First-principles data

With HSE06, we obtain for NiAs-type magnesium selenide a calculated band gap of 3.36 eV. When MgSe (zincblende, F-43m) is measured, the band gap is 4.0 eV.
Calculations on the (110) surface of Fe6PtPdNi2 [P4mm] (5.6 Å film) with PBEsol (remark: doubtful) yield a spin polarization ratio near the Fermi energy of -59.12 %.